DFT results

Compound & Symmetry & System & Method & Remark & Result \\
\hline
YUO$_{4}$ & I4$_{1}$/amd & - & DFT (PBEsol) & - & unit-cell parameter a 5.297 Å; unit cell dimension c 10.56 Å; mass per unit volume 8.760 g/cc; average nearest-neighbor distance 2.269 Å \\
NaLaO2 & I41/amd & - & MACE-MPA-0 (machine-learned potential) & - & mean atomic volume 17 Å^3/atom \\
C4H6Cl10Ge4 & P-1 & - & rVV10 & - & lowest q = 0 optical phonon frequency ν$_{opt}$ (minus sign if imaginary) 37.78 1/cm \\
LuV2 & P6/mmm & on the lattice of UV2 & PBEsol+SOC & - & electronic DOS in a window of about ±0.2 eV centered on the Fermi energy 1.821 states/eV per atom \\
SiC$_{2}$N$_{4}$ & Pn-3m & - & CHGNet 0.3.0 (machine-learned potential) & - & mean atomic volume 22 Å^3/atom \\
half-Heusler HfPtPb & - & - & DFT-LDA & - & lowest q = 0 optical phonon frequency ν$_{opt}$ (minus sign if imaginary) 134.3 1/cm \\
Pt2VS6 & C2/m & on the lattice of Pt2TaS6 & DFT-LDA & - & electronic DOS in a window of about ±0.2 eV centered on the Fermi energy 0.495 states/eV per atom; DOS spin polarization near E$_{F}$ 94.27 %; largest local magnetic moment (spin contribution) 1.088 μB \\
Hg$_{2}$CdSTe$_{2}$ & I-4m2 & - & DFT (PBEsol) & - & Voigt–Reuss–Hill shear modulus 13.27 GPa; Hill Young's modulus E$_{H}$ 36.34 GPa; C$_{11}$ 71.13 GPa; C$_{12}$ 28.42 GPa; C$_{13}$ 40.44 GPa; C$_{33}$ 55.29 GPa \\
VCo$_{4}$Al$_{3}$ & P4/mmm & - & LDA+SOC & - & electronic DOS in a window of about ±0.2 eV centered on the Fermi energy 0.986 states/eV per atom; largest local magnetic moment (spin contribution) 0.353 μB; largest magnitude of the atomic orbital moment μ$_{L}$ 0.009 μB \\
FeIr$_{7}$ & Fm-3m & - & MACE-MPA-0 (machine-learned potential) & not the ground state; without LO-TO splitting & top zone-centre optical mode 194 1/cm \\
CaPtAl$_{4}$Ge$_{2}$ & R-3m & - & PET-OMat-S (machine-learned potential) & - & Voigt–Reuss–Hill shear modulus 33.46 GPa; Hill Young's modulus E$_{H}$ 86.11 GPa; C$_{11}$ 116.8 GPa; C$_{12}$ 37.61 GPa; C$_{13}$ 49.86 GPa; C$_{33}$ 98.01 GPa \\
C2H4N4 & P21/c & at 1.5 GPa & r²SCAN+D3(BJ) & without LO-TO splitting & top zone-centre optical mode 3347 1/cm \\